Calculated properties

SrCu2Al (P63/mmc) | PET-OMat-S (machine-learned potential) (remark: without LO-TO splitting) | highest-frequency Γ mode without LO–TO splitting: 308 cm-1
AlZn3 (R-3m) | HSE06 (remark: doubtful: it relaxed to a cell whose proportions differ from the given one's by over 8%; without LO-TO splitting) | highest-frequency Γ mode without LO–TO splitting: 284 cm-1
Fe2Co (I4/mmm), under 16 GPa | r2SCAN (remark: without LO-TO splitting) | highest-frequency Γ mode without LO–TO splitting: 364 cm-1
B4PAsSb2 (Amm2), (010) biaxial strain, ε = +1.5% | PBEsol (remark: without LO-TO splitting) | highest-frequency Γ mode without LO–TO splitting: 680 cm-1
BaInAlGe2 (P3m1) | PBEsol (remark: without LO-TO splitting) | highest-frequency Γ mode without LO–TO splitting: 253 cm-1
VMn3Sn2C2 (P3m1), on the lattice of VMn3Ga2C2 | PBEsol (remark: doubtful; without LO-TO splitting) | highest-frequency Γ mode without LO–TO splitting: 761 cm-1
Ca2SF2 (P-3m1), +4.5% shear strain between [0001] and [1-100] | r2SCAN (remark: without LO-TO splitting) | highest-frequency Γ mode without LO–TO splitting: 336 cm-1
Pd3Zn (Pm-3m), +1.5% biaxial strain in the (001) plane, other dimensions held | HSE12 (remark: without LO-TO splitting) | highest-frequency Γ mode without LO–TO splitting: 205 cm-1
NaZnSb (P63/mmc) | r2SCAN (remark: without LO-TO splitting) | highest-frequency Γ mode without LO–TO splitting: 221 cm-1
Cs2HgSiSe4 (I-42m) | HSE06 (remark: without LO-TO splitting) | highest-frequency Γ mode without LO–TO splitting: 411 cm-1
Na2HgSiSe4 (I-42m) | PBEsol (remark: without LO-TO splitting) | highest-frequency Γ mode without LO–TO splitting: 389 cm-1
Sn2Pb3Si3 (Cmm2), under biaxial strain of +1% in the (001) plane, other dimensions fixed | PET-MAD-S 1.6 (machine-learned potential) (remark: without LO-TO splitting) | highest-frequency Γ mode without LO–TO splitting: 382 cm-1
Sr2Ag2MgO2Se2 (I4/mmm) | MACE-MPA-0+D3(BJ) (machine-learned potential) (remark: without LO-TO splitting) | highest-frequency Γ mode without LO–TO splitting: 530 cm-1
Sn2GeSe3 (P3m1), (11-20) biaxial strain, ε = +1.6% | PBEsol (remark: without LO-TO splitting) | highest-frequency Γ mode without LO–TO splitting: 171 cm-1
chalcopyrite ZnSnP2 (I-42d), +0.8% [001] uniaxial strain | LDA (remark: without LO-TO splitting) | highest-frequency Γ mode without LO–TO splitting: 359 cm-1
BaCa2O3 (Immm) | LDA (remark: without LO-TO splitting) | highest-frequency Γ mode without LO–TO splitting: 406 cm-1